r2SCAN+rVV10 gives the etch step (*N)2(*NH)Si(OCH3) + HF(g) → (*N)2SiF(OCH3)···*NH2 (HF adding across the Si-N back bond (to *NH)) on β-Si₃N₄(0001) (NH₂: 6.0 nm⁻², NH: 6.0 nm⁻²) (1.50 nm² supercell) a Si-F distance at the transition state (a bond that the reaction forms) of 2.24 Å, a N-H distance at the transition state (a bond that the reaction forms) of 1.03 Å, a fluorine–hydrogen separation in the transition state for the bond that breaks of 1.69 Å and a lower bound on the wavenumber of the unstable (imaginary) mode at the TS of 236 cm-1.